First-principles data

crystal & space group & system & method & remark & result \\
\hline
trigonal Hg₅MgS₄Te₂ & P3m1 & - & GGA-PBEsol & - & ΔH_f -0.34 eV per atom \\
orthorhombic Ta₂NbWRu₂ & Cmmm & at 15 GPa & GGA-PBEsol & without LO-TO splitting & highest phonon wavenumber at q = 0 (without LO–TO splitting) 266 cm^-1 \\
Ge3Si11 & R3m & +0.8% uniaxial strain along [1-100] & GFN1-xTB (tight binding) & - & cell volume per atom 22.5 A^3/atom \\
rhombohedral Pd₃Si₂ & R3̄m & +2.4% biaxial strain in the (0001) plane & MACE-MPA-0 (machine-learned potential) & - & lowest zone-centre optic mode frequency (negative when imaginary) 53.08 cm^-1 \\
hexagonal Ba₂Mg₂P₂O & P6₃/mmc & - & GGA-PBEsol & - & elastic stiffness c13 29.66 GPa; elastic stiffness c33 88.84 GPa; elastic stiffness c44 43.01 GPa; polycrystalline Poisson's ratio ν (Hill average) 0.258; longitudinal wave velocity of the polycrystalline aggregate 4.971 km s⁻¹; polycrystalline transverse sound velocity 2.838 km s⁻¹ \\
monoclinic Mg₂HgTe₃ & Cc & - & PBEsol+D3 & - & m_e* 0.13 m_e \\
orthorhombic In₂GaBBi₂Sb₂ & Pmm2 & - & r²SCAN & - & density of electronic states g(E) within roughly 0.2 eV on either side of the Fermi level 0.085 states/eV per atom \\
rhombohedral Cd₇S₂Te₅ & R3m & - & PET-MAD-S 1.6 (machine-learned potential) & without LO-TO splitting & highest phonon wavenumber at q = 0 (without LO–TO splitting) 271 cm^-1 \\